Relaxed structures from a DFT study of Mg on Si's site at the threading edge (a-type) dislocation in SiC (P63mc)

They can include metastable forms and reference structures, such as a clean host or a free molecule. Learned potentials proposed many of the starting structures, and made any amorphous part.

The defect in the dipole's cell (C240MgSi239, charge +2), relaxed in r2SCAN:
480
Lattice="13.9724 -16.1839 0.0157 16.7774 16.1839 -0.0009 0 0 10.0766" pbc="T T T"
Si 16.597 -11.291 0.015
Si 15.107 -8.572 0.013
Si 18.23 -8.569 0.017
Si 21.33 -8.547 0.017
Si 13.537 -5.884 0.01
Si 16.627 -5.831 0.016
Si 19.757 -5.745 0.02
Si 3.011 -3.261 0.004
Si 11.865 -3.204 0.011
Si 14.909 -3.144 0.012
Si 18.047 -3.048 0.022
Si 9.963 -0.533 0.009
Si 12.976 -0.448 0.01
Si 16.031 -0.381 0.011
Si 23.341 -0.304 0.011
Si 7.631 2.068 0.018
Si 10.847 2.237 0.005
Si 5.82 4.795 0
Si 8.997 4.901 0.006
Si 10.472 7.679 0
Si 4.821 -0.753 0.06
Si 19.18 -0.263 0.088
C 5.971 -3.463 1.842
C 7.39 -1.006 1.79
C 16.826 2.415 1.839
C 22.597 2.496 1.842
C 19.698 2.609 1.806
C 14.815 -13.954 1.902
C 10.418 -11.253 1.888
C 13.484 -11.268 1.9
C 16.608 -11.291 1.913
C 8.996 -8.596 1.879
C 12.037 -8.608 1.893
C 15.114 -8.575 1.907
C 18.233 -8.561 1.916
C 21.329 -8.548 1.916
C 7.484 -6.014 1.87
C 10.515 -5.979 1.883
C 13.537 -5.899 1.9
C 16.628 -5.83 1.913
C 22.904 -5.775 1.909
C 19.767 -5.723 1.923
C 8.939 -3.415 1.871
C 3.04 -3.236 1.887
C 11.868 -3.226 1.9
C 14.902 -3.157 1.906
C 24.62 -3.087 1.909
C 18.038 -3.034 1.926
C 21.406 -2.963 1.897
C 4.73 -0.617 1.932
C 1.851 -0.479 1.875
C 10.059 -0.541 1.899
C 12.988 -0.454 1.896
C 15.988 -0.377 1.9
C 26.526 -0.416 1.901
C 29.591 -0.441 1.9
C 23.419 -0.324 1.903
C 7.464 1.953 1.908
C 4.029 2.147 1.895
C 10.772 2.21 1.897
C 13.871 2.303 1.884
C 25.474 2.297 1.881
C 28.497 2.252 1.894
C 5.807 4.801 1.901
C 8.955 4.853 1.907
C 12.092 4.97 1.894
C 15.145 5.044 1.877
C 24.192 5.03 1.869
C 18.135 5.126 1.861
C 21.172 5.136 1.871
C 22.72 7.647 1.872
C 10.462 7.655 1.896
C 13.557 7.698 1.887
C 16.605 7.729 1.877
C 19.648 7.7 1.872
C 21.205 10.225 1.868
C 18.183 10.344 1.88
C 12.055 10.379 1.891
C 15.138 10.382 1.885
C 16.824 13.038 1.886
C 13.767 13.062 1.889
C 19.02 -0.122 1.959
Si 13.191 -14.855 2.531
Si 11.91 -12.159 2.527
Si 15 -12.171 2.53
Si 10.497 -9.493 2.524
Si 13.563 -9.488 2.53
Si 16.662 -9.477 2.534
Si 19.786 -9.51 2.535
Si 9.005 -6.864 2.52
Si 5.946 -6.821 2.517
Si 12.04 -6.844 2.527
Si 15.1 -6.773 2.533
Si 18.218 -6.706 2.538
Si 21.328 -6.687 2.541
Si 7.465 -4.304 2.512
Si 4.452 -4.243 2.511
Si 10.455 -4.241 2.521
Si 13.429 -4.115 2.531
Si 16.523 -4.013 2.538
Si 26.148 -4.016 2.537
Si 5.981 -1.765 2.519
Si 8.827 -1.7 2.525
Si 3.215 -1.472 2.538
Si 11.603 -1.442 2.532
Si 14.578 -1.371 2.531
Si 24.923 -1.314 2.543
Si 28.004 -1.349 2.534
Si 17.661 -1.22 2.536
Si 5.507 1.099 2.512
Si 9.314 1.166 2.524
Si 2.322 1.276 2.514
Si 12.441 1.317 2.52
Si 15.462 1.4 2.51
Si 23.92 1.443 2.535
Si 26.914 1.357 2.529
Si 18.357 1.564 2.461
Si 7.397 3.86 2.516
Si 4.173 3.951 2.513
Si 10.586 4.012 2.517
Si 13.673 4.093 2.515
Si 25.642 4.07 2.52
Si 16.681 4.172 2.501
Si 22.659 4.245 2.521
Si 19.649 4.316 2.507
Si 8.918 6.708 2.523
Si 12.032 6.772 2.52
Si 15.095 6.817 2.514
Si 24.231 6.766 2.517
Si 18.119 6.857 2.512
Si 21.175 6.852 2.515
Si 19.666 9.423 2.516
Si 10.485 9.476 2.523
Si 13.589 9.482 2.519
Si 16.641 9.482 2.517
Si 18.277 12.094 2.52
Si 15.262 12.15 2.519
Si 17.067 14.81 2.518
Si 22.994 -3.97 2.551
Si 19.731 -3.85 2.554
Si 21.966 -1.324 2.642
Si 21.105 1.905 2.621
C 5.978 -1.833 4.326
C 18.27 1.653 4.314
C 13.245 -14.862 4.429
C 11.934 -12.167 4.422
C 15.025 -12.179 4.429
C 10.505 -9.502 4.415
C 13.575 -9.492 4.425
C 16.672 -9.482 4.435
C 19.787 -9.523 4.443
C 9.006 -6.873 4.403
C 12.039 -6.85 4.418
C 5.942 -6.832 4.396
C 15.104 -6.769 4.433
C 18.223 -6.708 4.444
C 21.33 -6.694 4.447
C 4.45 -4.267 4.381
C 7.462 -4.326 4.386
C 10.438 -4.25 4.402
C 13.408 -4.126 4.426
C 16.517 -3.99 4.441
C 26.168 -4.021 4.437
C 8.786 -1.719 4.396
C 3.253 -1.504 4.41
C 11.549 -1.471 4.421
C 14.527 -1.385 4.426
C 28.056 -1.359 4.427
C 21.885 -1.261 4.411
C 24.963 -1.315 4.428
C 17.543 -1.246 4.426
Mg 19.884 -0.185 4.397
C 5.586 1.094 4.431
C 9.256 1.164 4.433
C 2.385 1.273 4.421
C 12.377 1.305 4.424
C 26.962 1.344 4.42
C 15.395 1.38 4.412
C 23.96 1.415 4.41
C 21.11 1.675 4.357
C 4.191 3.94 4.42
C 7.396 3.853 4.423
C 10.57 4 4.421
C 13.651 4.075 4.415
C 25.654 4.056 4.414
C 16.658 4.168 4.399
C 22.662 4.209 4.396
C 19.634 4.271 4.386
C 8.917 6.697 4.425
C 12.029 6.76 4.419
C 15.091 6.807 4.408
C 18.116 6.843 4.395
C 21.168 6.832 4.391
C 24.233 6.757 4.402
C 19.665 9.41 4.393
C 10.49 9.465 4.426
C 13.598 9.475 4.415
C 16.649 9.472 4.404
C 15.288 12.141 4.411
C 18.295 12.08 4.399
C 17.12 14.796 4.413
C 22.994 -3.98 4.46
C 19.749 -3.82 4.458
Si 10.434 -11.262 5.045
Si 13.501 -11.275 5.048
Si 16.618 -11.3 5.049
Si 8.998 -8.605 5.041
Si 12.041 -8.615 5.046
Si 7.481 -6.035 5.037
Si 10.507 -5.99 5.044
Si 5.96 -3.516 5.037
Si 8.919 -3.447 5.045
Si 3.054 -3.267 5.033
Si 11.84 -3.247 5.048
Si 4.805 -0.669 5.011
Si 26.594 -0.425 5.049
Si 23.485 -0.344 5.031
Si 4.063 2.138 5.043
Si 28.538 2.242 5.05
Si 13.83 2.288 5.046
Si 25.511 2.285 5.047
Si 16.779 2.407 5.046
Si 19.698 2.529 5.043
Si 22.589 2.459 5.026
Si 5.803 4.805 5.04
Si 8.961 4.856 5.035
Si 12.084 4.96 5.038
Si 15.128 5.036 5.036
Si 24.195 5.021 5.039
Si 18.128 5.11 5.035
Si 21.169 5.107 5.026
Si 10.47 7.647 5.039
Si 22.715 7.632 5.035
Si 13.56 7.691 5.037
Si 16.607 7.719 5.034
Si 19.644 7.687 5.032
Si 21.199 10.206 5.035
Si 18.189 10.33 5.033
Si 12.072 10.372 5.04
Si 15.154 10.373 5.037
Si 16.854 13.027 5.037
Si 13.804 13.055 5.037
Si 14.854 -13.962 5.053
Si 15.119 -8.582 5.051
Si 18.233 -8.57 5.055
Si 21.329 -8.559 5.057
Si 13.528 -5.909 5.051
Si 16.629 -5.834 5.061
Si 22.919 -5.791 5.063
Si 19.768 -5.74 5.06
Si 14.865 -3.157 5.056
Si 24.654 -3.094 5.058
Si 18.047 -3.013 5.092
Si 21.45 -2.971 5.076
Si 7.313 -1.076 5.13
Si 9.985 -0.567 5.067
Si 1.914 -0.493 5.058
Si 12.918 -0.465 5.056
Si 29.653 -0.45 5.055
Si 15.935 -0.365 5.064
Si 7.476 2.014 5.052
Si 10.746 2.206 5.05
C 14.852 -13.962 6.946
C 13.495 -11.268 6.937
C 16.616 -11.3 6.943
C 10.43 -11.249 6.93
C 9.002 -8.58 6.92
C 12.038 -8.597 6.932
C 15.114 -8.579 6.943
C 7.485 -6 6.91
C 10.501 -5.952 6.924
C 13.526 -5.895 6.939
C 5.952 -3.498 6.894
C 8.886 -3.362 6.905
C 3.046 -3.269 6.903
C 11.825 -3.221 6.931
C 14.871 -3.162 6.944
C 5.144 -0.776 6.877
C 6.784 -0.811 6.892
C 9.815 -0.556 6.938
C 2.037 -0.502 6.94
C 12.874 -0.466 6.94
C 15.903 -0.408 6.941
C 26.595 -0.423 6.939
C 29.676 -0.449 6.943
C 23.54 -0.346 6.913
C 4.086 2.125 6.939
C 7.575 2.083 6.942
C 10.788 2.224 6.944
C 28.53 2.247 6.938
C 13.867 2.293 6.934
C 25.507 2.296 6.931
C 16.859 2.355 6.926
C 22.618 2.54 6.887
C 19.729 2.573 6.893
C 5.82 4.793 6.94
C 8.985 4.891 6.931
C 12.102 4.981 6.93
C 15.157 5.034 6.921
C 18.149 5.121 6.908
C 24.198 5.053 6.915
C 21.171 5.171 6.891
C 10.467 7.672 6.935
C 13.564 7.703 6.927
C 16.61 7.731 6.916
C 19.643 7.713 6.907
C 22.718 7.67 6.909
C 21.195 10.227 6.907
C 18.183 10.345 6.913
C 12.056 10.391 6.933
C 15.146 10.387 6.923
C 16.85 13.038 6.92
C 13.781 13.065 6.926
C 18.232 -8.575 6.953
C 21.33 -8.556 6.955
C 16.62 -5.842 6.953
C 22.886 -5.752 6.961
C 19.758 -5.747 6.958
C 18.015 -3.079 6.969
C 24.603 -3.072 6.953
C 21.326 -2.892 6.975
C 18.909 -0.364 7.062
Si 7.354 -2.572 7.548
Si 4.584 -2.485 7.543
Si 22.329 0.845 7.541
Si 20.11 0.884 7.507
Si 18.236 3.39 7.546
Si 21.186 3.48 7.536
Si 16.499 -13.1 7.576
Si 13.342 -13.045 7.57
Si 11.981 -10.368 7.566
Si 15.071 -10.382 7.57
Si 18.219 -10.429 7.575
Si 8.957 -10.315 7.561
Si 7.485 -7.716 7.557
Si 10.521 -7.708 7.563
Si 13.564 -7.687 7.569
Si 16.66 -7.667 7.574
Si 19.777 -7.616 7.576
Si 5.957 -5.184 7.555
Si 8.969 -5.109 7.561
Si 11.973 -5.007 7.566
Si 15.028 -4.961 7.572
Si 18.142 -4.892 7.579
Si 24.492 -4.874 7.573
Si 21.322 -4.791 7.58
Si 10.258 -2.337 7.563
Si 13.266 -2.256 7.568
Si 16.338 -2.193 7.573
Si 26.257 -2.196 7.57
Si 19.521 -2.087 7.596
Si 23.079 -2.095 7.573
Si 3.751 0.348 7.567
Si 8.109 0.337 7.571
Si 11.242 0.449 7.573
Si 0.554 0.45 7.561
Si 14.298 0.516 7.572
Si 25.152 0.531 7.565
Si 28.203 0.479 7.571
Si 17.308 0.574 7.564
Si 5.823 2.927 7.575
Si 9.117 3.087 7.565
Si 12.273 3.193 7.565
Si 27.062 3.172 7.567
Si 15.311 3.258 7.559
Si 24.121 3.323 7.552
Si 7.381 5.768 7.561
Si 10.514 5.854 7.56
Si 13.607 5.918 7.557
Si 16.632 5.98 7.553
Si 19.65 5.998 7.55
Si 22.707 5.956 7.553
Si 21.184 8.514 7.553
Si 8.905 8.583 7.562
Si 12.018 8.592 7.558
Si 15.093 8.616 7.555
Si 18.138 8.6 7.552
Si 19.728 11.167 7.553
Si 13.634 11.285 7.556
Si 16.703 11.268 7.554
Si 18.423 13.908 7.555
Si 15.38 13.962 7.555
C 8.946 -10.309 9.442
C 7.488 -7.699 9.437
C 10.521 -7.699 9.449
C 5.961 -5.152 9.428
C 8.986 -5.091 9.441
C 4.53 -2.465 9.432
C 7.412 -2.541 9.4
C 3.567 0.378 9.438
C 8.304 0.367 9.424
C 20.428 0.879 9.435
C 22.04 0.854 9.434
C 15.352 3.281 9.436
C 24.09 3.326 9.425
C 18.282 3.398 9.408
C 21.195 3.531 9.4
C 16.645 5.987 9.436
C 19.656 6.016 9.429
C 22.712 5.975 9.431
C 21.19 8.527 9.434
C 15.09 8.624 9.447
C 18.135 8.609 9.44
C 19.716 11.177 9.443
C 16.686 11.279 9.448
C 18.375 13.922 9.446
C 14.431 -15.72 9.462
C 16.471 -13.09 9.477
C 13.304 -13.035 9.465
C 11.967 -10.36 9.458
C 15.06 -10.373 9.471
C 18.22 -10.431 9.482
C 13.565 -7.675 9.465
C 16.665 -7.658 9.477
C 19.775 -7.603 9.484
C 11.988 -4.988 9.46
C 15.047 -4.947 9.47
C 18.155 -4.872 9.484
C 24.476 -4.865 9.474
C 21.32 -4.787 9.483
C 10.305 -2.31 9.455
C 13.319 -2.238 9.464
C 16.397 -2.179 9.475
C 26.207 -2.189 9.47
C 19.595 -2.073 9.525
C 23.027 -2.094 9.477
C 11.352 0.471 9.455
C 14.397 0.535 9.461
C 25.021 0.543 9.464
C 28.119 0.488 9.464
C 17.46 0.61 9.465
C 5.828 2.878 9.475
C 9.142 3.093 9.477
C 12.312 3.207 9.46
C 27.023 3.183 9.453
C 7.38 5.769 9.468
C 10.52 5.861 9.464
C 13.617 5.929 9.45
C 8.902 8.59 9.465
C 12.012 8.6 9.457
C 13.614 11.294 9.453
C 15.332 13.97 9.45
Si 16.916 2.386 10.049
Si 22.563 2.539 10.048
Si 19.804 2.577 10.023
Si 14.796 -13.956 10.089
Si 13.472 -11.26 10.087
Si 10.41 -11.239 10.081
Si 8.994 -8.574 10.077
Si 12.032 -8.591 10.083
Si 7.485 -5.981 10.074
Si 10.511 -5.948 10.079
Si 22.888 -5.751 10.086
Si 5.955 -3.439 10.053
Si 8.919 -3.352 10.071
Si 24.58 -3.062 10.086
Si 21.335 -2.931 10.076
Si 7.12 -0.836 10.078
Si 1.901 -0.491 10.067
Si 26.497 -0.409 10.087
Si 29.591 -0.44 10.089
Si 4.022 2.126 10.076
Si 13.929 2.312 10.076
Si 25.454 2.311 10.077
Si 28.478 2.256 10.085
Si 12.122 4.994 10.078
Si 15.175 5.051 10.068
Si 18.171 5.129 10.061
Si 24.182 5.055 10.069
Si 21.177 5.196 10.073
Si 13.566 7.713 10.074
Si 16.613 7.737 10.071
Si 19.646 7.729 10.072
Si 22.722 7.682 10.072
Si 21.199 10.246 10.071
Si 12.047 10.399 10.074
Si 15.134 10.395 10.074
Si 18.172 10.35 10.074
Si 16.811 13.048 10.076
Si 13.747 13.075 10.075

The defect in the dipole's cell (C240MgSi239, charge +2, net moment 2 μB), relaxed in r2SCAN:
480
Lattice="13.9724 -16.1839 0.0157 16.7774 16.1839 -0.0009 0 0 10.0766" pbc="T T T"
Si 3.017 -3.266 0.006
Si 8.911 -3.34 0.008
Si 11.859 -3.206 0.009
Si 9.95 -0.531 0.009
Si 12.956 -0.45 0.009
Si 16.009 -0.395 0.018
Si 4.043 2.111 0.008
Si 7.638 2.095 0.024
Si 10.832 2.241 0.008
Si 13.907 2.325 0.012
Si 16.893 2.439 0.027
Si 19.788 2.612 0.039
Si 9.001 4.911 0.004
Si 12.116 5.003 0.005
Si 15.165 5.076 0.012
Si 18.171 5.158 0.018
Si 21.178 5.199 0.014
Si 19.653 7.737 0.009
Si 16.614 7.751 0.006
Si 21.207 10.248 0.004
Si 18.177 10.353 0.003
Si 4.818 -0.769 0.075
Si 7.126 -0.808 0.112
Si 19.18 -0.313 0.115
C 14.84 -13.964 1.895
C 10.424 -11.257 1.883
C 13.494 -11.276 1.893
C 16.625 -11.308 1.906
C 8.998 -8.603 1.881
C 12.04 -8.61 1.89
C 15.12 -8.587 1.899
C 18.237 -8.562 1.906
C 21.335 -8.543 1.909
C 7.488 -6.017 1.877
C 10.512 -5.973 1.886
C 13.54 -5.906 1.895
C 16.629 -5.841 1.899
C 22.91 -5.769 1.899
C 19.772 -5.725 1.911
C 5.969 -3.47 1.851
C 8.923 -3.381 1.883
C 3.034 -3.259 1.888
C 11.866 -3.23 1.897
C 14.902 -3.163 1.899
C 24.629 -3.089 1.888
C 18.039 -3.049 1.908
C 21.41 -2.947 1.893
C 7.328 -0.773 1.932
C 4.694 -0.671 1.928
C 10.048 -0.554 1.887
C 1.844 -0.49 1.873
C 12.979 -0.456 1.892
C 15.989 -0.383 1.9
C 26.54 -0.412 1.875
C 29.595 -0.442 1.89
C 23.438 -0.323 1.88
C 18.952 -0.122 1.911
C 4.095 2.106 1.896
C 7.489 2.053 1.905
C 10.762 2.207 1.897
C 28.51 2.249 1.882
C 13.867 2.303 1.892
C 25.486 2.298 1.864
C 16.837 2.414 1.89
C 22.582 2.477 1.874
C 19.706 2.596 1.888
C 5.815 4.817 1.894
C 8.972 4.882 1.903
C 12.095 4.973 1.896
C 15.147 5.049 1.893
C 24.191 5.018 1.87
C 18.143 5.126 1.89
C 21.173 5.131 1.888
C 22.723 7.641 1.881
C 10.471 7.667 1.892
C 13.561 7.702 1.89
C 16.608 7.729 1.888
C 19.652 7.695 1.886
C 21.207 10.217 1.877
C 18.184 10.336 1.885
C 12.062 10.383 1.883
C 15.142 10.383 1.885
C 16.826 13.035 1.885
C 13.772 13.064 1.881
Si 13.21 -14.858 2.521
Si 11.92 -12.163 2.519
Si 15.015 -12.183 2.521
Si 10.502 -9.497 2.521
Si 13.567 -9.497 2.523
Si 16.671 -9.492 2.525
Si 19.789 -9.511 2.526
Si 9.005 -6.867 2.522
Si 5.952 -6.823 2.524
Si 12.037 -6.844 2.523
Si 15.101 -6.788 2.525
Si 18.222 -6.715 2.527
Si 21.335 -6.688 2.53
Si 7.462 -4.3 2.515
Si 4.46 -4.246 2.516
Si 10.433 -4.225 2.522
Si 13.422 -4.124 2.525
Si 16.522 -4.039 2.527
Si 23.002 -3.961 2.534
Si 26.158 -4.015 2.525
Si 19.742 -3.857 2.54
Si 5.996 -1.765 2.511
Si 8.746 -1.64 2.52
Si 3.204 -1.496 2.534
Si 11.577 -1.448 2.52
Si 14.559 -1.38 2.512
Si 17.674 -1.263 2.517
Si 24.95 -1.318 2.498
Si 28.015 -1.344 2.521
Si 5.679 1 2.476
Si 9.262 1.157 2.506
Si 2.365 1.26 2.504
Si 12.42 1.317 2.515
Si 15.45 1.399 2.514
Si 23.942 1.439 2.511
Si 26.928 1.357 2.512
Si 18.371 1.538 2.505
Si 4.202 3.92 2.502
Si 7.411 3.892 2.502
Si 10.581 4.014 2.513
Si 13.668 4.099 2.52
Si 25.65 4.066 2.513
Si 16.683 4.187 2.524
Si 22.659 4.235 2.53
Si 19.663 4.317 2.545
Si 8.928 6.718 2.517
Si 12.034 6.778 2.52
Si 15.096 6.827 2.524
Si 24.235 6.758 2.521
Si 18.124 6.866 2.529
Si 21.182 6.851 2.531
Si 19.672 9.423 2.525
Si 10.493 9.482 2.515
Si 13.594 9.488 2.517
Si 16.645 9.485 2.522
Si 18.278 12.087 2.522
Si 15.268 12.154 2.516
Si 17.072 14.81 2.513
Si 21.942 -1.275 2.644
Si 21.106 1.799 2.663
C 5.968 -1.86 4.327
C 13.26 -14.864 4.42
C 11.942 -12.171 4.414
C 15.035 -12.186 4.421
C 10.509 -9.506 4.412
C 13.578 -9.501 4.419
C 16.68 -9.493 4.427
C 19.794 -9.524 4.435
C 9.008 -6.879 4.406
C 12.039 -6.853 4.415
C 5.947 -6.839 4.404
C 15.102 -6.791 4.425
C 18.227 -6.716 4.434
C 21.338 -6.697 4.436
C 4.452 -4.278 4.388
C 7.463 -4.333 4.392
C 10.432 -4.248 4.405
C 13.408 -4.134 4.421
C 16.513 -4.041 4.432
C 23.013 -3.993 4.441
C 26.183 -4.031 4.425
C 19.757 -3.832 4.441
C 8.769 -1.715 4.401
C 3.247 -1.521 4.408
C 11.537 -1.473 4.414
C 14.511 -1.401 4.409
C 28.084 -1.359 4.416
C 17.596 -1.306 4.419
C 22.012 -1.286 4.408
C 25.066 -1.35 4.375
C 5.646 1.067 4.418
C 9.25 1.165 4.424
C 2.407 1.263 4.415
C 12.377 1.307 4.421
C 26.978 1.344 4.407
C 15.398 1.387 4.42
C 23.989 1.41 4.383
C 18.294 1.567 4.436
C 21.116 1.66 4.425
C 4.209 3.927 4.411
C 7.405 3.864 4.416
C 10.572 4.003 4.418
C 13.655 4.081 4.42
C 25.662 4.054 4.407
C 16.666 4.175 4.418
C 22.672 4.213 4.4
C 19.646 4.278 4.424
C 8.924 6.703 4.42
C 12.034 6.762 4.418
C 15.095 6.812 4.416
C 18.12 6.848 4.411
C 21.176 6.826 4.41
C 24.238 6.75 4.407
C 19.669 9.405 4.403
C 10.501 9.464 4.418
C 13.605 9.475 4.413
C 16.652 9.473 4.409
C 15.295 12.14 4.407
C 18.297 12.073 4.401
C 17.128 14.792 4.408
Si 14.875 -13.97 5.044
Si 10.443 -11.265 5.04
Si 13.511 -11.283 5.04
Si 16.633 -11.315 5.039
Si 9.004 -8.609 5.042
Si 12.045 -8.619 5.042
Si 15.122 -8.597 5.043
Si 18.238 -8.579 5.045
Si 21.333 -8.562 5.048
Si 7.485 -6.037 5.043
Si 10.506 -5.989 5.043
Si 13.529 -5.92 5.043
Si 16.622 -5.857 5.046
Si 19.776 -5.751 5.046
Si 22.929 -5.8 5.049
Si 5.963 -3.52 5.046
Si 8.908 -3.434 5.049
Si 3.059 -3.275 5.035
Si 11.833 -3.249 5.043
Si 14.869 -3.181 5.043
Si 24.677 -3.106 5.04
Si 21.482 -2.986 5.049
Si 4.803 -0.694 5.003
Si 12.896 -0.469 5.04
Si 29.67 -0.451 5.048
Si 15.867 -0.372 5.025
Si 23.661 -0.376 4.973
Si 26.638 -0.423 5.04
Si 7.476 2.009 5.04
Si 4.099 2.116 5.024
Si 10.729 2.205 5.039
Si 28.553 2.241 5.04
Si 13.812 2.298 5.043
Si 25.529 2.287 5.038
Si 16.763 2.435 5.048
Si 22.624 2.466 5.028
Si 5.814 4.801 5.031
Si 8.958 4.859 5.029
Si 12.078 4.965 5.038
Si 24.205 5.017 5.044
Si 15.125 5.051 5.043
Si 21.181 5.107 5.049
Si 10.473 7.649 5.034
Si 22.722 7.63 5.044
Si 13.561 7.698 5.039
Si 16.61 7.728 5.043
Si 19.654 7.689 5.045
Si 21.205 10.203 5.042
Si 18.195 10.33 5.038
Si 12.08 10.371 5.034
Si 15.159 10.378 5.037
Si 16.862 13.028 5.035
Si 13.816 13.058 5.029
Si 18.025 -3.082 5.052
Si 7.286 -1.039 5.101
Si 9.964 -0.57 5.062
Si 1.923 -0.5 5.055
Si 18.656 -0.074 5.127
Si 19.706 2.558 5.052
Si 18.136 5.126 5.051
Mg 21.472 0.14 5.958
C 19.466 -0.424 6.736
C 23.497 -0.343 6.841
C 14.858 -13.966 6.938
C 10.43 -11.255 6.924
C 13.499 -11.272 6.93
C 16.623 -11.307 6.935
C 9 -8.594 6.922
C 12.041 -8.6 6.928
C 15.119 -8.584 6.936
C 18.236 -8.578 6.944
C 21.335 -8.555 6.947
C 7.487 -6.009 6.917
C 10.501 -5.955 6.925
C 13.534 -5.893 6.933
C 16.63 -5.84 6.943
C 22.899 -5.763 6.949
C 19.767 -5.749 6.946
C 5.962 -3.501 6.907
C 8.882 -3.359 6.915
C 3.049 -3.276 6.905
C 11.833 -3.221 6.927
C 14.896 -3.147 6.935
C 24.609 -3.059 6.934
C 18.055 -3.05 6.948
C 5.141 -0.783 6.875
C 6.78 -0.811 6.889
C 9.814 -0.557 6.94
C 2.037 -0.506 6.937
C 12.882 -0.47 6.927
C 15.966 -0.404 6.902
C 26.556 -0.408 6.927
C 29.668 -0.447 6.936
C 4.102 2.116 6.926
C 7.576 2.087 6.938
C 10.78 2.228 6.936
C 28.528 2.247 6.927
C 13.849 2.317 6.939
C 25.495 2.293 6.919
C 16.791 2.471 6.939
C 22.575 2.502 6.864
C 19.673 2.561 6.937
C 5.825 4.795 6.933
C 8.987 4.897 6.925
C 12.097 4.991 6.931
C 24.186 5.024 6.921
C 15.139 5.075 6.931
C 18.142 5.148 6.927
C 21.163 5.125 6.919
C 10.471 7.676 6.93
C 13.561 7.72 6.928
C 16.611 7.744 6.925
C 19.651 7.709 6.919
C 22.717 7.651 6.919
C 21.202 10.222 6.915
C 18.189 10.343 6.918
C 12.059 10.401 6.926
C 15.149 10.395 6.923
C 16.853 13.038 6.917
C 13.783 13.074 6.917
C 21.366 -2.945 6.956
Si 4.589 -2.49 7.547
Si 19.648 -2.159 7.539
Si 25.055 0.541 7.54
Si 24.083 3.27 7.549
Si 15.385 13.966 7.549
Si 16.514 -13.11 7.568
Si 13.348 -13.05 7.562
Si 11.985 -10.373 7.561
Si 15.079 -10.391 7.563
Si 18.224 -10.435 7.567
Si 8.953 -10.333 7.562
Si 7.487 -7.725 7.564
Si 10.521 -7.713 7.563
Si 13.57 -7.691 7.563
Si 16.666 -7.672 7.565
Si 19.779 -7.623 7.567
Si 5.963 -5.183 7.565
Si 8.967 -5.106 7.568
Si 11.974 -5.011 7.563
Si 15.037 -4.963 7.564
Si 18.155 -4.893 7.568
Si 24.495 -4.869 7.562
Si 21.345 -4.818 7.568
Si 7.352 -2.552 7.57
Si 10.255 -2.338 7.565
Si 13.272 -2.261 7.564
Si 16.377 -2.201 7.57
Si 26.258 -2.183 7.554
Si 23.08 -2.068 7.552
Si 3.759 0.342 7.566
Si 8.088 0.336 7.588
Si 0.557 0.448 7.557
Si 11.22 0.456 7.573
Si 28.188 0.482 7.559
Si 14.237 0.556 7.581
Si 5.829 2.925 7.57
Si 9.107 3.091 7.56
Si 12.242 3.207 7.567
Si 27.055 3.166 7.557
Si 15.243 3.335 7.584
Si 21.19 3.412 7.579
Si 18.205 3.457 7.594
Si 7.381 5.768 7.554
Si 10.507 5.861 7.557
Si 13.587 5.946 7.564
Si 22.705 5.935 7.564
Si 16.623 6.009 7.571
Si 19.66 6 7.571
Si 21.193 8.513 7.563
Si 8.909 8.579 7.555
Si 12.015 8.605 7.556
Si 15.093 8.631 7.56
Si 18.146 8.605 7.562
Si 19.736 11.166 7.558
Si 13.638 11.296 7.551
Si 16.71 11.272 7.555
Si 18.431 13.907 7.554
Si 17.005 0.817 7.673
Si 19.735 0.986 7.788
C 8.942 -10.32 9.443
C 7.49 -7.704 9.443
C 5.968 -5.152 9.436
C 8.985 -5.086 9.449
C 4.532 -2.475 9.43
C 7.411 -2.508 9.433
C 3.571 0.37 9.435
C 8.297 0.376 9.442
C 24.993 0.539 9.444
C 17.428 0.665 9.443
C 27.018 3.177 9.442
C 24.068 3.307 9.427
C 21.173 3.522 9.435
C 19.656 6.019 9.448
C 22.709 5.966 9.441
C 21.196 8.525 9.444
C 18.139 8.609 9.449
C 19.721 11.17 9.447
C 13.618 11.299 9.448
C 16.691 11.279 9.449
C 18.38 13.917 9.445
C 15.336 13.971 9.444
C 14.432 -15.725 9.456
C 16.485 -13.1 9.47
C 13.31 -13.04 9.456
C 11.969 -10.365 9.453
C 15.067 -10.381 9.464
C 18.225 -10.431 9.473
C 10.522 -7.702 9.45
C 13.57 -7.679 9.46
C 16.668 -7.661 9.467
C 19.778 -7.603 9.474
C 11.991 -4.991 9.457
C 15.052 -4.946 9.462
C 18.16 -4.873 9.47
C 24.48 -4.862 9.461
C 21.326 -4.788 9.474
C 10.309 -2.31 9.454
C 13.322 -2.236 9.46
C 16.405 -2.169 9.468
C 26.21 -2.187 9.455
C 19.606 -2.067 9.478
C 23.031 -2.098 9.452
C 11.35 0.475 9.451
C 14.393 0.542 9.46
C 28.114 0.488 9.45
C 20.401 0.882 9.486
C 5.838 2.886 9.467
C 9.149 3.107 9.468
C 12.304 3.214 9.462
C 15.334 3.302 9.46
C 18.271 3.418 9.454
C 7.385 5.774 9.461
C 10.524 5.871 9.46
C 13.613 5.941 9.457
C 16.641 5.996 9.454
C 8.906 8.593 9.457
C 12.015 8.608 9.453
C 15.091 8.63 9.452
C 21.909 0.83 9.645
Si 23.32 -0.314 10.048
Si 14.809 -13.961 10.082
Si 13.478 -11.266 10.08
Si 16.606 -11.303 10.085
Si 10.412 -11.245 10.076
Si 8.995 -8.58 10.079
Si 12.034 -8.595 10.08
Si 15.112 -8.581 10.082
Si 18.234 -8.575 10.085
Si 21.334 -8.548 10.087
Si 7.488 -5.982 10.082
Si 10.507 -5.947 10.081
Si 13.537 -5.889 10.081
Si 16.63 -5.841 10.082
Si 19.765 -5.751 10.088
Si 22.896 -5.751 10.079
Si 5.962 -3.434 10.065
Si 14.907 -3.149 10.083
Si 18.056 -3.06 10.083
Si 24.59 -3.061 10.067
Si 21.358 -2.934 10.071
Si 1.908 -0.494 10.066
Si 26.49 -0.404 10.061
Si 29.593 -0.438 10.079
Si 25.449 2.303 10.062
Si 28.481 2.254 10.073
Si 22.544 2.535 10.072
Si 5.824 4.794 10.071
Si 24.18 5.043 10.07
Si 10.475 7.686 10.074
Si 13.565 7.726 10.078
Si 22.727 7.679 10.081
Si 12.052 10.407 10.068
Si 15.138 10.403 10.074
Si 13.753 13.082 10.066
Si 16.818 13.051 10.075
